Computed values

Sb2STe2 (P3m1), neutral Sb vacancy (site 5 of 6), 45-atom cell; PBE+D3(BJ) (remark: doubtful); net spin moment of the cell 0.001 μB; largest spin moment on one atom 0.000 μB
ordered PbZr₀.₅Ti₀.₅O₃ (Amm2, No. 38), substitutional nitrogen on the oxygen site (NO) (next to 2 Zr), doped with 8.33% nitrogen; PW91; net spin moment of the cell 1 μB; largest spin moment on one atom 0.659 μB
Al2 As4 Ga3 In1 P2 (P1, No. 1), neutral aluminum vacancy (VAl) (site 1 of 4), 24-atom host supercell; PBEsol (remark: doubtful); net spin moment of the cell 0.453 μB; largest spin moment on one atom 0.064 μB
Al1 In1 N3 Sc1 (P3m1, No. 156), substitutional lead on the indium site (PbIn), -1.5% biaxial strain in the (0001) plane, 1/4 doping; PBEsol (remark: doubtful: the moment doesn't fit the electron count, so bands are partly filled on this k-mesh); net spin moment of the cell 0.621 μB; largest spin moment on one atom 0.131 μB
ordered In₀.₅Al₀.₅P₀.₅Sb₀.₅ (Pmm2, No. 25), neutral antimony vacancy (VSb), 32-atom host supercell; LDA (remark: doubtful); net spin moment of the cell 0.235 μB; largest spin moment on one atom 0.046 μB
Cs6 S6 Sn1 Zn1 (Cm, No. 8), substitutional phosphorus on the sulfur site (PS) (site 2 of 4), on 1 of 12 sublattice sites; PBE; net spin moment of the cell 1 μB; largest spin moment on one atom 0.796 μB
Li4 Mn3 Nb3 O16 Te2 (Cm, No. 8), neutral manganese-on-lithium antisite defect (MnLi) (site 4 of 4), 28-atom host supercell; PBE (remark: not the ground state); net spin moment of the cell 19.98 μB; largest spin moment on one atom 3.998 μB
Ga1 Te1, substitutional arsenic on the tellurium site (AsTe) in a sheet, on 1 of 18 sublattice sites; PBEsol (remark: doubtful: the moment doesn't fit the electron count, so bands are partly filled on this k-mesh); net spin moment of the cell 0.500 μB; largest spin moment on one atom 0.062 μB